Within MS1, the Ga(Ge) defect (next to 6 Ni and 3 Pd) in palladium nickel germanide (PdNiGe) (P31m, no. 157) (1 out of 9) is found to have a near-Fermi-level density of states (DOS, window half-width ≈ 0.4 eV) of 0.358 states/eV per atom. the Ca-Ga-Al compound CaGa₃Al (I4mm, no. 107) was studied in MS1, where its near-Fermi-level density of states (DOS, window half-width ≈ 0.4 eV) equals 0.218 states/eV per atom.